DFT results

We ran DFT (r2SCAN) on Br₃SbSr₃ in #214 and found that its computed band gap is 1.90 eV.
When FNaO₆Sr₆ in #148 is calculated with hybrid DFT (HSE06), the computed band gap is 5.13 eV.